First-principles data

Compound	Space group	System	Method	Result
monoclinic Cd11Zn4InPTe15	Cm	(1 1 -1) surface	r2SCAN	surface energy 0.28 J/m2
monoclinic NiGe(OH)6	P2_1	neutral O vacancy	r2SCAN+U	total magnetic moment change ΔM upon vacancy formation 0.00 μB
monoclinic FeCoGe2	P2_1	(1 0 1) surface	r2SCAN	surface energy 1.15 J/m2
triclinic Mg6Cd6Sn12BiP23	P1	-	HSEsol	computed Eg (with SOC) 1.35 eV; D_calc 4.38 g cm⁻³; formation energy ΔEcp relative to the most competing phases 22 meV atom⁻¹
orthorhombic Ni2GaSi3	C222_1	(1 2 0) surface, spin polarisation off	r2SCAN	WF 4.89 eV
trigonal K2Sr7Te8	P-3m1	-	vdW-DF-cx	computed direct gap Eg^dir 2.13 eV
GaZr2SbTe2	P-4m2	-	r2SCAN	computed energy gap 0.00 eV
rhombohedral MgCrN2	R-3m	-	r2SCAN	D_calc 4.71 g cm⁻³; formation energy ΔEcp relative to the most competing phases 32 meV atom⁻¹; cohesive energy per atom 4.53 eV/atom
cubic Co3Al4	Ia-3d	-	r2SCAN	average volume per atom 12.7 Å3/atom
Sr4Y6Si6O25	P-6	-	r2SCAN	average volume per atom 13.3 Å3/atom
monoclinic Rh2SbTe3	Pc	-	r2SCAN	formation energy per atom -0.49 eV/atom
rhombohedral ordered RuTe0.25Se1.75	R3	-	r2SCAN+rVV10	magnetic moment 0.00 μB per atom